With GFN1-xTB (tight binding), we obtain for Ge3C (Cm) a wavenumber of the lowest-lying optical phonon at the Brillouin zone centre (negative if imaginary) of 40.05 cm^-1.

With PBEsol, we obtain for NiAg3In8 (C2) (-1% uniaxial strain along [001]) a total energy per atom referenced to zero strain of 0.298 meV per atom and a uniaxial stress σ (positive in tension) of -0.358 GPa.